DFT results

Crystal & Symmetry & Case & Method & ΔE vs. the undeformed cell [meV atom⁻¹] & Average in-plane stress (tensile positive) [GPa] \\
\hline
Zr$_2$SnSSe$_5$ & No. 8 & biaxially strained by -0.8% in the (001) plane & rev-vdW-DF2 & 0.807 & -0.607 \\